- BaSrGeAs₂ [#4]: DFT (PBEsol) median of the optical transition energies 2.652 eV, E_mix (ref. Ba₂GeAs₂ and Sr₂GeAs₂, both P21/c) 7.196 meV per atom
- Ta2NbVO10 [P-4m2]: r2SCAN meta-GGA median of the optical transition energies 6.470 eV, E_mix (ref. TaVO₅ and TaNbO₅, both P4/n) 11.65 meV per atom